{"formula": "gallium zinc oxide (amorphous, 2 Ga per 1 Zn)", "case": "H atom (neighbours Ga at 1.56 Å (which has 3 O); nearest O at 2.60 and 2.62 Å) at an O vacancy holding one H (charge -1; as H on metal; the missing O was bonded to 3 Ga; nearest metals Ga at 1.2 Å, Ga at 1.8 Å, Ga at 2.8 Å, Ga at 2.9 Å and Zn at 3.5 Å)", "xc": "r²SCAN", "remark": "such values missed their lab check, which had only other elements; a learned potential made the glass; metals trap two of the electrons", "quadrupolar coupling C_Q(²H) [MHz]": 0.078, "EFG asymmetry parameter η": 0.03}
{"formula": "a-InGaZnO4 (cooling rate 3 K/ps)", "case": "H atom (neighbours Zn at 1.61 Å (which has 3 O), In at 2.02 Å (4 O); nearest O at 2.59 and 2.65 Å) at an O vacancy with one H 2.1 Å away (charge -1; as H on metal; the missing O was bonded to 2 In, 1 Ga and 1 Zn; the metals nearest to the vacant site are In at 1.3 Å, In at 2.1 Å, Ga at 2.3 Å, Zn at 2.7 Å and Ga at 3.4 Å)", "xc": "LAK on r²SCAN geometries", "remark": "such values missed their lab check, which had only other elements; a learned potential made the glass; metals trap two of the electrons, and in HSE06 such forms are almost never as stable as charge +1", "quadrupolar coupling C_Q(²H) [MHz]": 0.064, "EFG asymmetry parameter η": 0.23}
{"formula": "indium gallium oxide (amorphous, 2 In per 1 Ga)", "case": "H atom (of a hydroxyl; nearest O at 1.020 and 1.54 Å; its O has In at 2.17 Å (which has 6 O), In at 2.20 Å (6 O), In at 2.44 Å (6 O)) at interstitial H (charge +1; as a hydroxyl; nearest metals In at 2.5 Å, In at 2.6 Å, In at 2.8 Å, Ga at 2.8 Å and In at 3.1 Å)", "xc": "HSE06 on r²SCAN geometries", "remark": "such values missed their lab check, which had only other elements; a learned potential made the glass", "quadrupolar coupling C_Q(²H) [MHz]": 0.151, "EFG asymmetry parameter η": 0.07}
{"formula": "amorphous In-Zn oxide (In:Zn = 1:3)", "case": "H atom (of a hydroxyl; nearest O at 0.972 and 2.00 Å; its O has Zn at 2.06 Å (which has 4 O), Zn at 2.07 Å (4 O), Zn at 2.12 Å (4 O)) at interstitial H (charge +1; as a hydroxyl; nearest metals Zn at 2.3 Å, Zn at 2.4 Å, Zn at 2.5 Å, Zn at 2.8 Å and In at 3.3 Å)", "xc": "r²SCAN", "remark": "such values missed their lab check, which had only other elements; a learned potential made the glass; includes a lasting rearrangement of the glass", "quadrupolar coupling C_Q(²H) [MHz]": 0.281, "EFG asymmetry parameter η": 0.06}
{"formula": "gallium zinc oxide (amorphous, 1 Ga per 5 Zn)", "case": "H atom (of a hydroxyl; nearest O at 0.980 and 1.84 Å; its O has Zn at 2.01 Å (which has 4 O), Zn at 2.03 Å (3 O), Zn at 2.06 Å (4 O)) at interstitial H (charge -1; as a hydroxyl; nearest metals Zn at 2.4 Å, Zn at 2.5 Å, Zn at 2.5 Å, Zn at 2.6 Å and Ga at 2.8 Å)", "xc": "r²SCAN", "remark": "such values missed their lab check, which had only other elements; a learned potential made the glass; metals trap two of the electrons, and in HSE06 such forms are almost never as stable as charge +1; includes a lasting rearrangement of the glass", "quadrupolar coupling C_Q(²H) [MHz]": 0.245, "EFG asymmetry parameter η": 0.00}
{"formula": "amorphous form of In2O3", "case": "H atom (neighbours In at 1.76 Å (which has 4 O); nearest O at 2.52 and 2.60 Å) at an O vacancy with one H 2.1 Å away (charge -1; as H on metal; the missing O was bonded to 3 In; the metals nearest to the vacant site are In at 1.6 Å, In at 1.8 Å, In at 2.1 Å, In at 3.6 Å and In at 3.8 Å)", "xc": "HSE06 on r²SCAN geometries", "remark": "such values missed their lab check, which had only other elements; a learned potential made the glass; it may ionize in a larger cell; metals trap two of the electrons, and in HSE06 such forms are almost never as stable as charge +1", "quadrupolar coupling C_Q(²H) [MHz]": 0.050, "EFG asymmetry parameter η": 0.14}
{"formula": "indium zinc oxide (amorphous, 5 In per 1 Zn)", "case": "H atom (neighbours In at 1.75 Å (which has 4 O), In at 2.38 Å (5 O); nearest O at 2.66 and 2.88 Å) at an O vacancy holding two H (charge 0; as two H on metals; the missing O was bonded to 3 In; nearest metals In at 2.0 Å, In at 2.3 Å, In at 2.5 Å, Zn at 2.9 Å and In at 3.4 Å)", "xc": "r²SCAN", "remark": "such values missed their lab check, which had only other elements; a learned potential made the glass", "quadrupolar coupling C_Q(²H) [MHz]": 0.056, "EFG asymmetry parameter η": 0.24}
{"formula": "amorphous indium gallium zinc oxide with an atomic ratio of In:Ga:Zn = 1:2:1", "case": "H atom (neighbours Zn at 1.60 Å (which has 3 O), Zn at 1.73 Å (3 O); nearest O at 2.74 and 2.92 Å) at an O vacancy holding one H (charge -1; as H on metal; the missing O was bonded to 1 In and 2 Zn; nearest metals Zn at 1.7 Å, Zn at 1.9 Å, In at 2.3 Å, Ga at 3.3 Å and Ga at 3.7 Å)", "xc": "LAK on r²SCAN geometries", "remark": "such values missed their lab check, which had only other elements; a learned potential made the glass; metals trap two of the electrons, and in HSE06 such forms are almost never as stable as charge +1", "quadrupolar coupling C_Q(²H) [MHz]": 0.066, "EFG asymmetry parameter η": 0.52}
{"formula": "amorphous indium gallium zinc oxide with an atomic ratio of In:Ga:Zn = 1:1:4", "case": "H atom (of a hydroxyl; nearest O at 0.976 and 2.02 Å; its O has Zn at 1.97 Å (which has 4 O), Zn at 2.08 Å (5 O), Zn at 2.21 Å (5 O)) at interstitial H (charge +1; as a hydroxyl; nearest metals Zn at 2.4 Å, Zn at 2.5 Å, Zn at 2.5 Å, Zn at 2.7 Å and In at 3.2 Å)", "xc": "HSE06 on r²SCAN geometries", "remark": "such values missed their lab check, which had only other elements; a learned potential made the glass", "quadrupolar coupling C_Q(²H) [MHz]": 0.265, "EFG asymmetry parameter η": 0.03}
{"formula": "amorphous In-Ga-Zn oxide (In:Ga:Zn = 3:1:1)", "case": "H atom (neighbours In at 1.75 Å (which has 4 O), Zn at 1.99 Å (4 O); nearest O at 2.41 and 2.51 Å) at an O vacancy with one H 2.2 Å away (charge -1; as H on metal; the missing O was bonded to 4 In; the metals nearest to the vacant site are In at 1.8 Å, In at 2.0 Å, In at 2.4 Å, In at 2.6 Å and In at 3.7 Å)", "xc": "LAK on r²SCAN geometries", "remark": "such values missed their lab check, which had only other elements; a learned potential made the glass; it may ionize in a larger cell; metals trap two of the electrons, and in HSE06 such forms are almost never as stable as charge +1", "quadrupolar coupling C_Q(²H) [MHz]": 0.059, "EFG asymmetry parameter η": 0.16}
{"formula": "amorphous indium gallium zinc oxide with an atomic ratio of In:Ga:Zn = 1:4:1", "case": "H atom (neighbours Ga at 1.56 Å (which has 3 O), In at 2.15 Å (5 O); nearest O at 2.69 and 2.75 Å; H at 2.28 Å) at an O vacancy holding two H (charge 0; as two H on metals; the missing O was bonded to 3 Ga; nearest metals Ga at 2.1 Å, Ga at 2.3 Å, Ga at 2.9 Å, Zn at 3.0 Å and Ga at 3.2 Å)", "xc": "LAK on r²SCAN geometries", "remark": "such values missed their lab check, which had only other elements; a learned potential made the glass; includes a lasting rearrangement of the glass", "quadrupolar coupling C_Q(²H) [MHz]": 0.090, "EFG asymmetry parameter η": 0.09}
{"formula": "amorphous In-Ga-Zn oxide (In:Ga:Zn = 2:1:3)", "case": "H atom (neighbours In at 1.80 Å (which has 4 O), In at 2.27 Å (5 O); nearest O at 2.39 and 2.64 Å) at an O vacancy holding one H (charge -1; as H on metal; the missing O was bonded to 3 In and 1 Zn; nearest metals In at 2.0 Å, Zn at 2.4 Å, In at 2.4 Å, In at 2.5 Å and Zn at 2.9 Å)", "xc": "LAK on r²SCAN geometries", "remark": "such values missed their lab check, which had only other elements; a learned potential made the glass; metals trap two of the electrons, and in HSE06 such forms are almost never as stable as charge +1; includes a lasting rearrangement of the glass", "quadrupolar coupling C_Q(²H) [MHz]": 0.049, "EFG asymmetry parameter η": 0.23}